First-principles data

PBEsol ΔSCF on r2SCAN+rVV10 geometries gives a Cl atom (bonded to W, and to Si of the surface; one of 2 alike) of intact adsorbed WCl5 on bare NiSi(010), in the setting Pnma, whose b is the shortest axis (coverage 0.89 per nm²) (remark: its lab check passed, but had no case like this; the thin slab distorts; the surface is metastable, as it has a lower form; at best metastable, as a reacted form is lower) an E_B(Cl 2p3/2) (E_F = 0, calibrated to one experimental line) of 199.17 eV.
r2SCAN+rVV10 gives the band of the Si-H stretch of SiH2 bonded to C and Si (2 modes per cell) at the reacting site after the step SiH3CH3(g) → SiH2CH3* + H* (at the two atoms of one dimer (bare Si and bare Si)) on clean Si0.25Ge0.75(001)-(2×1) surface (2.5 nm² per periodic cell) (remark: not checked against measurements; the product may have lower forms) an IR intensity per cell with the field normal to the surface of 24 km/mol.
r2SCAN on HSE06 geometries predicts that a pair made of substitutional Al on the Ge site and substitutional Ga on the Ge site in rutile germanium dioxide (q = -1, S = 1/2, approximate Cs symmetry) has a N↑ − N↓ summed over all Al atoms of -0.01 electrons, a N↑ − N↓ summed over all Ga atoms of -0.01 electrons, a N↑ − N↓ summed over all Ge atoms of -0.03 electrons and a N↑ − N↓ summed over all O atoms of 1.04 electrons.
HSE06 ΔSCF on r2SCAN+rVV10 geometries gives a Ga atom (bonded to 3 C, and to O of the surface) of intact adsorbed GaEt3 on clean m-HfO2(001) (adsorbate coverage of 0.95 per nm²) (remark: its lab check passed, but had no case like this; the surface is metastable, as it has a lower form; its calibration, in a metal, may not carry over) a BE(Ga 2p3/2) relative to E_vac of the surface prior to adsorption (single-line experimental calibration) of 1121.90 eV.
LDA gives Hf0.5Zr0.5O2:Gd,Si (P21/c monoclinic), Gd on 12.5% and Si on 6.25% of cation sites, compensating vacancies on 3.12% of O sites (fully relaxed, single Hf13Zr13Gd4Si2O62 SQS) (remark: not checked against measurements) an ε_∞ (mean) of 4.88.
LAK ΔSCF on r2SCAN geometries gives an O atom (bonded to 2 Si at 1.62 to 1.65 Å with an angle of 127°; 2.8 Å from the defect's centre; 4.3 Å into the amorphous SiO2 from the electrode's outer plane) at N on O's site (1.9 Å into the amorphous SiO2 from the electrode's outer plane) in a stack of TiN(001)/a-SiO2/TiN(001) stack with 1.7 extra O atoms per nm² (remark: atoms' shifts narrowly missed their lab check; one small model of the interface; the shift's zero is unsure by a few tenths of an eV) an O 1s BE shift (reference: mean peak position in defect-free amorphous SiO2, 3–5.5 Å from the metal) of -0.28 eV.
r2SCAN ΔSCF on r2SCAN+rVV10 geometries predicts that a C atom (bonded to 3 H and Al; C-Al 1.95 Å) of intact adsorbed AlMe2Cl on AlN(10-10) with 1 ML of NH2 on Al and 1 ML of H on N (1 ML = one per top-layer atom of that element) (adsorbate coverage of 1.08 per nm²) (remark: not checked against measurements) has a chemical shift of the carbon 1s binding energy relative to carbon bound to 3 H and Al in vapour-phase dimethylaluminium chloride of -2.50 eV, a ΔE_IS(C 1s) vs. C bonded to 3 H and Al in gaseous AlMe2Cl of -1.60 eV and a ΔE_FS for C 1s relative to C bonded to 3 H and Al in gaseous AlMe2Cl of -0.90 eV.
a collision-limit estimate on ωB97M-V//PBE0-D3(BJ) predicts that the gas-phase reaction CuCp(PF3) → CuCp + PF3 (remark: not checked against measurements; unsure, as CCSD(T) disagrees) has a log10(k∞,max/s⁻¹) at 200 °C of -0.1, a log10(k∞,max/s⁻¹) at 300 °C of 3.2 and a log10(k∞,max/s⁻¹) at 400 °C of 5.5.
r2SCAN+rVV10 predicts that a Cl atom (in Cl3Si; bonded to Si; one of 2 alike) of reacted SiCl4 (split into Cl3Si (on Ga and N) and Cl (on Ga)) on bare GaN(10-10) (coverage 1.01 per nm²) (remark: other products may be lower) has an interatomic distance between bonded Cl and Si atoms of 2.02 Å and a vertical position with respect to the top non-H surface atom prior to adsorption of 2.9 Å.
DD-r2SCAN predicts that a pair made of a substitutional Au atom and a substitutional Bi atom in Si (silicon) (global-minimum configuration found for each charge state) (remark: the spin is unsure) has an Ω_rel at q = 0 of 18.2 Å3, a (dE_f/dε_∥)_min over orientations, (001) biaxial strain, tension positive, q = 0 of -246 meV/%, a biaxial strain coefficient of the defect formation energy ((001) plane, tensile positive), highest value over all orientations, charge state 0 of -91 meV/%, a dE_f/dε for uniaxial stress ∥ [110] (ε > 0 in tension, q = 0, min. over orientations) of -147 meV/% and a strain derivative of the defect formation energy for uniaxial stress along [110] (tensile strain positive), charge state 0, maximum over defect orientations of 3 meV/%.
rev-vdW-DF2 on r2SCAN+rVV10 geometries predicts that In on free-standing pristine 1L 1H-WSe2 under +6% biaxial strain (tensile) (remark: the same calculation in r2SCAN+rVV10 missed its lab check) has a depth of the deepest binding site below the free-atom energy (positive if bound) of 1.52 eV and a saddle-point energy for passing through, measured from the free-atom limit of 1.50 eV.
RPBE on r2SCAN geometries predicts that substitutional Ca on the Al site in OsAl in Pm-3m (remark: not checked against measurements) has a dissolution energy of Ca with elemental bulk Ca and Al as reference states of 3.73 eV.